First-principles data

an O vacancy holding one H in amorphous InGaZnO4 of low density (4.75 g/cm³), mean over sites / DD-PBE0 (remark: a learned potential made the glass; not checked against measurements; leaves out levels buried in the valence band, so may be too shallow; some of its traps are shallow in r2SCAN, and may ionise in a larger cell) / filled KS defect level referenced to the conduction-band minimum, charge -1: -1.97 eV
a-SiO2 surface at a coverage of 4.1 OH/nm², band of the rock of CH3 bonded to N (mixed with the antisymmetric deformation of CH3 bonded to N; the highest in wavenumber of 6 such; one mode per cell) at the reacting site after the step O-H* + SiMe2(NMe2)2 → O-SiMe(NMe2)2* + CH4, cell covering 1.5 square nanometres / r²SCAN+rVV10 (remark: one small patch, and a learned potential made the glass; the product may have lower forms) / participation of the named motion in the band: 49 %
wurtzite MgO with 6 Be for Mg in 16 formula units, one quasi-random cell, stress-free / DFT-LDA (remark: not checked against measurements; the rock-salt cell is probably only metastable; the rock-salt cell is far from its ideal form; the wurtzite cell's phonons weren't tested) / energy relative to the rock-salt phase: -72.9 meV per formula unit
an interstitial O2 molecule in amorphous In-Ga-Zn oxide (In:Ga:Zn = 3:1:2), at a site beside a void where it rests at charge 0 as a triplet O2 molecule, with O bonded to Zn at 2.45 Å, and O bonded to no metal, Fermi level at the conduction band minimum, against O2 gas / HISS (remark: a learned potential made the glass; not checked against measurements, and a related check on crystals missed; without dispersion; one site in one model) / defect formation energy, q = 0: 1.13 eV / defect formation energy, q = -2: -0.45 eV
rutile-type SnO2(110) slab with 1.6 HCl per nm² adsorbed on its originally bare surface, reaction HCl(g) → HCl(surface, split or whole), simulation cell with a 1.29 nm² cross-section parallel to the surface / r²SCAN+rVV10 (remark: not checked against measurements; sensitive to the slab's thickness) / mean energy of reaction for building up this coverage from zero: -2.51 eV / average reaction energy from 0.8 per nm² to this coverage: -2.55 eV
NH adlayer on Si-terminated TaSi2(10-12), 1.53 nm² of surface per periodic cell / optB88-vdW//rev-vdW-DF2 (remark: not checked against measurements; the surface itself rearranges; at best metastable in rev-vdW-DF2) / average formation energy per adsorbate with respect to NH3 and H2 gases, 16.4 adsorbates/nm²: -0.58 eV
O-transfer step from adsorbed RuOF3 to the Ru(0001) surface, RuOF3* → RuF3* + O* / RPBE//rev-vdW-DF2 (remark: this method puts whole depositions too far uphill) / Δ_rE for separately adsorbed species: -0.72 eV
Ir(111), with a quarter layer of O in fcc hollows (2×2), C atom (bonded to 3 C and Ru; one of 2 alike) of intact adsorbed Ru(EtCp)2, coverage 0.98 per nm² / PBEsol ΔSCF on r²SCAN+rVV10 geometries (remark: its lab check passed, but had no case like this; partly dissociated, with a bond stretched by over 18%; the hole is probably overscreened in this small cell) / C 1s binding energy (referenced to the Fermi level, calibrated to one measured line): 285.08 eV
bare W(110), reaction Hf(NMe2)4 → Hf(NMe2)3* + NMe2* (Hf(NMe2)4 = tetrakis(dimethylamido)hafnium) at a full inhibitor layer of hexamethyldisilazane (bound by SiMe3(NHSiMe3) → Si2C6H18N* + ½ H2; 2.0 per nm²), 1.48 nm² cell, gas at 10 Pa / transition-state theory on r²SCAN+rVV10 (remark: not checked against measurements; from a constrained structure, not a true saddle; the inhibitors move aside, over an unknown barrier; with estimated vibrations) / lg(A/s⁻¹) for the forward reaction of the adsorbed reactant, T = 250 °C: 8.2 / log10[k(250 °C)/s⁻¹] for the adsorbed precursor state reacting: -25.3
gas-phase dissociation HfCl3(OSiMe3)⁺ → HfCl3 + OSiMe3⁺ (rearranged) / ωB97M-V//ωB97X-D3(BJ) (remark: not checked against measurements) / 0 K dissociation energy: 2.55 eV
the gas-phase dissociative ionization e⁻ + GeHBr → GeH + Br⁺ + 2 e⁻ / B2GP-PLYP-D3(BJ)//ωB97X-D3(BJ) (remark: not checked against measurements) / 0 K thermochemical limit for the reaction: 15.12 eV
antipolar Pbca-HfO2 with 1.56% O-site vacancies that are not charge-compensated, constrained to polar-phase (001) (ε_biaxial = -2%), own most stable orientation, Hf32O63 per cell / HSE06 on r²SCAN+rVV10 geometries (remark: not checked against measurements) / highest occupied level relative to that of the polar Pca2_1 film, aligned at the anions: 0.01 eV / CBO with respect to the polar Pca21 film, aligned at the anions: -0.09 eV
a-In-Zn-O (cation ratio In:Zn = 5:1), Zn atom (bonded to 4 O; to 5 O without the defect; 2.49 Å from the defect) at an O vacancy holding one H (charge +1; as H on metal; the missing O was bonded to 3 In and 1 Zn; nearest metals In at 2.0 Å, Zn at 2.5 Å, In at 2.6 Å, In at 2.8 Å and In at 3.0 Å) / HSE06 on r²SCAN geometries (remark: such values missed their lab check; a learned potential made the glass) / ⁶⁷Zn C_Q: 36.3 MHz
AuAl2 in Fm-3m, Au–Al vacancy pair / RPBE + transition-state theory with r²SCAN vibrations (remark: the same calculation in r2SCAN missed its lab check on diffusion in compounds; a lower path may exist) / base-10 logarithm of the defect diffusivity in cm²/s at 300 °C: -10.4
rutile cell of 12 TiO2 formula units with 2 Ti replaced with Al and 1 O atom removed, lowest-energy configuration found, zero stress, space group Pm, axes of the ideal rutile cell with a ≤ b / DFT-LDA (remark: not checked against measurements) / unit-cell edge length a: 4.526 Å / b: 4.526 Å / length of lattice vector c: 2.915 Å / cell volume per formula unit: 29.85 Å3 / greatest deviation of any interaxial angle from 90°: 1.3 deg
elementary step SiCl4* + * → SiCl3* + Cl* on C54-TiSi2(111) with Si termination / harmonic transition-state theory on r²SCAN+rVV10//rev-vdW-DF2 (remark: the same calculation in rev-vdW-DF2 missed its lab check on barriers) / lg(k_fwd/s⁻¹) at 200 °C: 4.6 / lg(k_fwd/s⁻¹) at 300 °C: 5.9 / lg(k_fwd/s⁻¹) at 400 °C: 6.9 / log10(k_rev/s⁻¹) at 300 °C, per site at unit coverages: 0.5 / common logarithm of the reaction probability per molecule striking the surface from the gas at 300 °C: -6.7
MoC in P-6m2, aluminum impurity atoms dissolved, rich conditions defined by equilibrium with the elemental solids or by vacancy formation energies falling to zero, other intermetallic or compound phases disregarded / optB86b-vdW on r²SCAN geometries (remark: the same calculation in r2SCAN missed its lab check) / activation energy for Mo-vacancy-mediated diffusion at equilibrium under Mo-rich conditions, referenced to the most stable site: 8.34 eV / equilibrium activation energy Q for diffusion via Mo vacancies in the C-rich limit, measured from its lowest-energy site: 7.89 eV
a-Ga-Zn-O (cation ratio Ga:Zn = 1:1), O atom (bonded to 2 Ga and 1 Zn; 3.07 Å from the defect) at interstitial H (charge +1; as a hydroxyl; nearest metals Ga at 2.2 Å, Zn at 2.4 Å, Zn at 2.5 Å, Zn at 2.6 Å and Ga at 2.7 Å) / HSE06 on r²SCAN geometries (remark: such values missed their lab check; a learned potential made the glass) / oxygen-17 quadrupolar coupling C_Q: 5.55 MHz
the gas-phase dissociation SnH(OH)3 → SnH(OH)2 + OH / CCSD(T)//ωB97X-D3(BJ) (remark: not checked against measurements) / bond dissociation energy D_0: 4.01 eV
a-In-Ga-O (cation ratio In:Ga = 1:2), In atom (bonded to 6 O at 2.09 to 2.28 Å), undefected host, quenched structure no. 2 / r²SCAN with semicore states (remark: such values missed their lab check, which had only other elements; a learned potential made the glass) / ¹¹⁵In quadrupolar coupling constant C_Q: 184 MHz
monoclinic ZrO2, H interstitial, q = +1, w/o free-carrier scattering, directional avg. / r²SCAN + T-matrix and Boltzmann transport (remark: this method missed its lab check on dopants that give free carriers; the defect's scattering is probably a little low; the host's anharmonic force constants fit less well than usual) / defect concentration n_d that lowers κ_L by 10% at room temperature: 3.1e+20 cm⁻³
homogeneous gas reaction in which WO2Cl2 and AlH3 swap ligands to yield WH(O)2Cl and AlH2Cl / ωB97X-D3(BJ) / length of the newly formed W–H bond in the first product: 1.72 Å / Mayer's bond order for the new tungsten-hydrogen bond in the first-listed product: 0.97 / Hirshfeld charge of W in the first product: 0.77 e / Al-Cl bond length in the second product (bond formed by the reaction): 2.10 Å / Al–Cl Mayer bond order in the second product (new bond): 1.18 / Hirshfeld partial charge q(Al) in the second product: 0.52 e
gas-phase dissociative ionization e⁻ + In(SiMe3)Cl2 → InCl2 + SiMe3⁺ + 2 e⁻ / PBE0-D3(BJ)//ωB97X-D3(BJ) (remark: not checked against measurements) / 0 K thermochemical limit for the reaction: 8.99 eV
the reaction CHC* + O* → C2* + OH* on Cu(111) / rev-vdW-DF2 (remark: this method missed its lab check) / activation energy relative to the separately adsorbed reactants: 0.89 eV
gaseous TiCpF3, name: (cyclopentadienyl)trifluorotitanium / PBE0-D3(BJ)//ωB97X-D3(BJ) (remark: not checked against measurements) / vertical ionisation energy (VIE): 9.90 eV / adiabatic IP: 9.34 eV / electron affinity at the fixed neutral geometry: 0.42 eV / AEA: 1.17 eV / negative-ion vertical detachment energy: 1.79 eV
Al adatom on Al/Ti-terminated L10 TiAl(110), ideal, unreconstructed surface / RPBE (remark: not checked against measurements; uses lower magnetic states in which it wasn't relaxed) / effective formation energy, measured from the perfectly stoichiometric bulk crystal at 300 °C: 0.98 eV
an extra Cu atom in amorphous Ru37Ta37N26, relaxed from the largest voids, mean over sites / RPBE on r²SCAN geometries (remark: not checked against measurements; a learned potential made the glass) / heat of solution relative to bulk Cu: 1.18 eV
reaction of [Sr(H2O)9]²⁺ with NH2OH in water to give [Sr(NH2OH)(H2O)7]²⁺ and 2 H2O, ligand, in any protonation state: hydroxylamine / r²SCAN-D4/SMD//B3LYP-D4 with 12 explicit outer waters (remark: the same calculation in ωB97M-V/SMD missed its lab check; the method's mean absolute error on like measurements is 1.9 log units) / log10 K_assoc at T = 25 °C: 1.8
gas-phase dissociative ionization e⁻ + MoCl(PMe3)2 → MoCl(PMe3) + PMe3⁺ + 2 e⁻ / PBE0-D3(BJ)//ωB97X-D3(BJ) (remark: not checked against measurements) / 0 K thermochemical limit for the reaction: 8.57 eV
diamond cubic Si, substitutional Rh atom, charge 0, spin 1/2, about C3v symmetry, nucleus: Si with 1 Rh at 2.34 Å and 3 Si at 2.34 Å, with the most spin / PBEsol on HSE06 geometries (remark: sensitive to the k-mesh; the isotropic part lacks core polarization) / isotropic hyperfine constant a(²⁹Si): -36.9 MHz / axial component b of the ²⁹Si hyperfine tensor (A∥ = a + 2b): -20.9 MHz
wurtzite GaN(0001) film sandwiched between N-terminated ZrN(111) electrodes under short-circuit conditions, thickness 8 cation planes, B1-ZrN strained in plane to the ferroelectric, atomically sharp interfaces, monodomain / LDA on r²SCAN+rVV10 geometries (remark: the same calculation in HSE06 missed its lab check; carriers spilled into the film in r2SCAN+rVV10, so barriers and fields reflect a pinned band edge, not the interface; in GaN, electron barriers came out too high and hole barriers too low) / n-type Schottky barrier with polarisation pointing away from the interface: -0.51 eV / electron injection barrier at the electrode to which the polarization points: 0.60 eV / φ_Bp at the interface where P points from the electrode into the film: 2.47 eV / hole injection barrier at the electrode to which the polarization points: 1.36 eV
Pt in Fm-3m, unsupported (110) film with a thickness of 1.11 nm, made, 8-layer slab at 300 K, current in the [001] direction / r²SCAN on rescaled PBEsol geometries (remark: not checked against measurements) / width-normalised ballistic conductance for a chemical potential shift of -0.2 eV: 24.7 G₀/nm / width-normalised ballistic conductance for a chemical potential shift of -0.1 eV: 24.8 G₀/nm / width-normalised ballistic conductance for a chemical potential shift of +0.1 eV: 19.7 G₀/nm / width-normalised ballistic conductance for a chemical potential shift of +0.2 eV: 15.9 G₀/nm